Simulation summary

r2SCAN run on As2 Cu1 Zr2 [P63/mmc, hexagonal] finished: B_0 = 132 GPa
PET-MAD-S 1.6 (machine-learned potential) run on C1 Ga1 Nb1 Ti1 [Pm, monoclinic] finished: enthalpy of formation = -0.8 eV atom⁻¹
PBEsol run on As1 B1 Ca1 O5 [P3121, trigonal] finished: effective mass of electrons = 0.53 m_0
r2SCAN run on Bi2 O10 S3 [C2/c, monoclinic] finished: average S-site bond length (first coordination sphere) = 1.524 angstrom
RS-DDH run on Pb1 S1 [Cmcm, orthorhombic], pressure: 4 GPa finished: calculated E_gap = 1.3 eV [measured: Pb1 S1 (cubic, Fm-3m) at ambient pressure: band gap = 0.41 eV (298 K)]
PET-OMat-S (machine-learned potential) run on GdNiGe [P63/mmc] (remark: doubtful: it relaxed to a cell whose proportions differ from the given one's by over 8%; without LO-TO splitting) finished: top zone-centre optical mode = 235 1/cm
r²SCAN+rVV10 run on Cr5 Fe3 Mn3 Si5 [R3m, rhombohedral], +1.5% equibiaxial strain in (0001) (remark: doubtful: the cells may be in different spin or electronic states, so their differences needn't come from the stated change) finished: mean density of states in a window of roughly ±0.4 eV centred on E_F = 0.606 states/eV per atom
HSE06 run on Ba1 Se1 Sr3 Te3 [Amm2, orthorhombic] finished: calculated E_gap = 2.5 eV
r2SCAN run on Cr1 Hf1 N7 Nb5 [I4mm, tetragonal] finished: calculated E_gap = 0.0 eV
PBEsol run on Ag4 Au1 Cu1 Nb2 Te8 [I-4m2, tetragonal], pressure: 4.5 GPa finished: V/N = 26 Å3/atom
PBEsol run on Co6 Mn1 Pd5 [Cmmm, orthorhombic] finished: mean density of states in a window of roughly ±0.4 eV centred on E_F = 1.253 states/eV per atom, spin polarisation of the electronic states near the Fermi level = -54.27 %, largest atomic spin magnetic moment = 3.154 μ_B
PET-OMAD-S (machine-learned potential) run on Co2 Ir1 Nb2 Ru3 [Pmm2, orthorhombic] finished: V/N = 13 Å3/atom